DFT results

r2SCAN gives rhombohedral Sc2MnAl3 (12-32) in R-3m, #166 a surface energy of 1.67 J/m².